First-principles data

* LaIrAl2 (R3m, rhombohedral), (11-20) slab, 8.7 Å film: vdW-DF (remark: doubtful: it includes the strain energy of another functional's geometry) surface energy 1.24 J/m²
* InAlO2 (R-3m, rhombohedral), Ti atom occupying an Al lattice site, 1 in 7: PET-OMAD-S (machine-learned potential) substitution energy -0.44 eV
* cuprous oxide (Cmcm, orthorhombic), (100) slab, 3.7 Å film: r²SCAN+D4 electron affinity 4.12 eV [measured: Cu2O (Pn-3m): electron affinity 3.1 eV (approximate value)]
* V2SiO5 (I41/amd), Cd substituting for V, 1 in 8: LDA+U net spin moment of the cell 13 μB, largest spin moment on one atom 1.990 μB
* ZrTi2In5 (I4/mmm), neutral Ti vacancy, 32-atom cell, from the pure elements: hybrid DFT (HSE06) (remark: doubtful: it includes the strain energy of another functional's geometry) defect formation energy 1.26 eV
* CsRbK2Pt2Te4 (C2, monoclinic): DFT (r2SCAN) (remark: doubtful) hole mass (harmonic mean over directions) 0.932 m_e
* HgGa2Se3Te (P1, triclinic), In atom occupying a Hg lattice site, 1 in 5: hybrid DFT (HSE06) calculated widest gap near the Fermi level 1.473 eV, calculated gap between filled and empty levels 0.000 eV
* Ti4Co7Ge6 (Im-3m): DFT (LDA) density of states within about 0.4 eV of the Fermi level 0.788 states/eV per atom
* Ca3Zn2As4 (C2/m, monoclinic), (010) slab, 4.1 Å film: DFT (PBEsol) electron affinity 3.03 eV
* YScAu2Ga2, (11-20) film, about 9 Å thick, with Ag for the outermost Au: hybrid DFT (HSE06) work function 4.14 eV
* TiSn2TaSe8 (C2/m, monoclinic): r²SCAN+D3(BJ) lattice constant a 25.53 Å, lattice constant b 3.678 Å, lattice constant c 6.376 Å
* YAg6Al4 (P-6m2, hexagonal), Pb atom occupying an Ag lattice site (4-fold site), 1 in 18: DFT (LDA) density of states within about 0.4 eV of the Fermi level 0.286 states/eV per atom
* Ta3Si5C8 (Pm, monoclinic), Ga atom occupying a Si lattice site (site 4 of 5), 1 in 10: DFT (PBEsol) density of states within about 0.4 eV of the Fermi level 0.355 states/eV per atom
* Zr4PdAu (P4/mmm, tetragonal): hybrid DFT (HSE06) (remark: doubtful: it includes the strain energy of another functional's geometry) energy of formation -0.51 eV per atom
* L12 Fe3Ge, Ni atom occupying a Ge lattice site, 1 in 8: DFT (r2SCAN) substitution energy 0.60 eV
* In5N2P2Sb (I-4m2, tetragonal), (100) slab, 7.8 Å film: DFT (PBEsol) mean distance to the nearest neighbour 2.321 Å, distance between the film's outermost nuclei 7.256 Å, shortest distance between two atoms 2.107 Å
* BaGa2Ge2 (Cmcm, orthorhombic), neutral Ga vacancy, 30-atom cell: DFT (r2SCAN) density of states within about 0.4 eV of the Fermi level 0.241 states/eV per atom
* Sr2ZnPBi (P21/m): N12 (remark: without LO-TO splitting) top optical phonon 368 cm⁻¹
* Li5CuO4 (P-1, triclinic), (100) slab, 9.9 Å film: HISS (remark: doubtful: it includes the strain energy of another functional's geometry) surface energy 0.61 J/m²
* Hf5Mo5Ge6 (P321), neutral Hf vacancy (15-fold site), 32-atom cell: hybrid DFT (HSE06) density of states within about 0.4 eV of the Fermi level 0.390 states/eV per atom
* Ba4Bi2O (I4mm, tetragonal), (100) slab, 5.2 Å film: DFT (PBEsol) (remark: doubtful: the cells may differ in a second way, such as a distortion that only some of them made, so their differences needn't come from the stated change) calculated band gap 0.65 eV
* MgMo2Si2 (P4/mbm), (100) surface, 13.2 Å film: rev-vdW-DF2 density of states within about 0.2 eV of the Fermi level 0.614 states/eV per atom
* LaIrAl, (010) film, about 8 Å thick (on the ordered crystal's own axes), with In for the outermost Al: hybrid DFT (HSE06) calculated band gap 0.00 eV
* TaMo3C2N2 (P-6m2, hexagonal), B atom occupying a C lattice site, 1 in 8: hybrid DFT (HSE06) density of states within about 0.4 eV of the Fermi level 0.194 states/eV per atom
* YPtPdIn, (110) film, about 12 Å thick, with Ga for the outermost In: hybrid DFT (HSE06) density of states within about 0.2 eV of the Fermi level 0.478 states/eV per atom
* LaSc3H4I8 (Imm2, orthorhombic): DFT (LDA) hole mass (harmonic mean over directions) 1.491 m_e
* Li3YAs2 (P-3m1, trigonal), (10-10) slab, 10.9 Å film: DFT (LDA) ionization potential 4.04 eV
* SnGe4SSe4 (Cm), neutral Se vacancy (site 4 of 4), 30-atom cell: HISS calculated widest gap near the Fermi level 0.528 eV, calculated gap between filled and empty levels 0.528 eV
* AuInSb (P3m1, trigonal), (11-20) slab, 8.1 Å film: HSEsol density of states within about 0.2 eV of the Fermi level 0.420 states/eV per atom
* Ga3AlAs4 (P3m1, trigonal), (11-20) slab, 4.0 Å film: DFT (r2SCAN) surface energy 0.57 J/m²
* NbMn4P2 (P4_2/mnm, tetragonal), (001) slab, 5.4 Å film: HISS calculated band gap 0.00 eV
* MnAsS4 (C2/m, monoclinic), sheet, 1 layer: r²SCAN+rVV10 cleavage energy 0.31 J/m²